compound; system; functional; remark; result
clean W(110); "reaction HfCp(NMe2)3 → Hf(C5H5)(NMe2)2* + NMe2* (HfCp(NMe2)3 = (cyclopentadienyl)tris(dimethylamido)hafnium) at a full inhibitor layer of 1,3-dimethylimidazol-2-ylidene (bound by IMe → C5H7N2* + ½ H2; 3.4 per nm²), 1.48 nm² slab cell, gas phase at 10 Pa"; transition-state theory on rev-vdW-DF2//r2SCAN+rVV10; "not checked against measurements; from a constrained structure, not a true saddle; the final products' energy is unknown; the inhibitors move aside, over an unknown barrier; with estimated vibrations"; "log10 of the net rate per site in s⁻¹ at 150 °C, ignoring competing reactions -65.9; log10 of the net rate per site in s⁻¹ at 250 °C, ignoring competing reactions -54.7; log10 of the net rate per site in s⁻¹ at 350 °C, ignoring competing reactions -47.0"
amorphous Al2O3 with 7.2 OH per nm²; "reaction [C2H3O2]* + MoOCl4 → Cl* + [C2H3O2]MoOCl3* at a full inhibitor layer of acetic acid (bound by AcOH + OH* → C2H3O2* + H2O; 5.4 per nm²), less one molecule per cell,, 1.11 nm² cell, gas at 10 Pa"; transition-state theory on r2SCAN+rVV10; "not checked against measurements; one patch of a glass that a learned potential made; the product can fall back, so it assumes a further step that takes 1 s; the reference layer relaxed to a lower form; the slab has a lower form; with estimated vibrations"; "log10 of the net rate per site in s⁻¹ at 250 °C, ignoring competing reactions -13.2; log10 of the net rate per site in s⁻¹ at 400 °C, ignoring competing reactions -13.1; log10 of the net rate per site in s⁻¹ at 550 °C, ignoring competing reactions -13.0"
amorphous SiO2 with 4.1 OH per nm²; "reaction O-H* + HfCl4 → O-HfCl3* + HCl at a full inhibitor layer of 2,2,6,6-tetramethyl-3,5-heptanedione (enol) (bound by Hthd + OH* → C11H19O2* + H2O; 1.4 per nm²), 1.45 nm² cell, gas at 10 Pa"; transition-state theory on optB88-vdW//r2SCAN+rVV10; "not checked against measurements; a higher saddle may lie on the way; an unconfirmed saddle; one patch of a glass that a learned potential made; the reference layer relaxed to a lower form; the slab has a lower form; with estimated vibrations"; "log10 of the net rate per site in s⁻¹ at 150 °C, ignoring competing reactions 3.6; log10 of the net rate per site in s⁻¹ at 250 °C, ignoring competing reactions 2.8; log10 of the net rate per site in s⁻¹ at 350 °C, ignoring competing reactions 2.2"
clean Ru(0001); "reaction Ru(tmm)(CO)3 → Ru(tmm)(CO)2* + CO* (Ru(tmm)(CO)3 = tricarbonyl(trimethylenemethane)ruthenium) at a full inhibitor layer of trichloro(propyl)silane (bound by Si(nPr)Cl3 → SiC3H7Cl* + 2 Cl*; 1.3 per nm²), 1.57 nm² slab cell, gas phase at 10 Pa"; transition-state theory on rev-vdW-DF2//r2SCAN+rVV10; "not checked against measurements; a higher saddle may lie on the way; the inhibitors move aside, over an unknown barrier; with estimated vibrations"; "log10 of the net rate per site in s⁻¹ at 150 °C, ignoring competing reactions 4.2; log10 of the net rate per site in s⁻¹ at 250 °C, ignoring competing reactions 4.2; log10 of the net rate per site in s⁻¹ at 350 °C, ignoring competing reactions 4.1"
amorphous Si₃N₄ film surface with NH₂ and NH site densities of 4.3 and 4.3 nm⁻², respectively; reaction aniline → NHPh* + H* (by N-H scission, opening one of the surface's Si-N bonds), 1.16 nm² slab cell, gas phase at 10 Pa; transition-state theory on HSE06-D3(BJ)//r2SCAN+rVV10; "r2SCAN+rVV10 missed its lab check on sticking probabilities; its edge-sharing tetrahedra may be unusually reactive; one patch of a glass that a learned potential made; the adsorbed and transition states count from slightly different forms of the surface; the product can fall back, so it assumes a further step that takes 1 s; the slab has a lower form"; "log10 of the net rate per site in s⁻¹ at 150 °C, ignoring competing reactions -8.1; log10 of the net rate per site in s⁻¹ at 250 °C, ignoring competing reactions -7.0; log10 of the net rate per site in s⁻¹ at 350 °C, ignoring competing reactions -7.8; log10 of the net rate per site in s⁻¹ at 450 °C, ignoring competing reactions -8.6"
amorphous HfO2 with 6.7 OH per nm²; "reaction C3H7Cl2OSi* + H2O → C3H8Cl2OSi + OH* at a full inhibitor layer of trichloro(propyl)silane (bound by Si(nPr)Cl3 + H* → SiC3H7Cl2* + HCl; 2.5 per nm²), 1.19 nm² cell, gas at 10 Pa"; transition-state theory on optB88-vdW//r2SCAN+rVV10; "r2SCAN+rVV10 missed its lab check on layers' densities and losses; one patch of a glass that a learned potential made; the loss may only thin the layer"; "log10 of the net rate per site in s⁻¹ at 150 °C, ignoring competing reactions -5.2; log10 of the net rate per site in s⁻¹ at 250 °C, ignoring competing reactions -2.9; log10 of the net rate per site in s⁻¹ at 350 °C, ignoring competing reactions -1.9; log10 of the net rate per site in s⁻¹ at 450 °C, ignoring competing reactions -1.5"